Calculated properties

Crystal; Space group; Method; Largest persistent d-electron local moment in the paramagnet [μ_B]; Maximum instantaneous local moment of a d shell [μ_B]
tetragonal Ti₃CrRu₄; P4/mmm; PBEsol+DMFT; 1.981; 2.741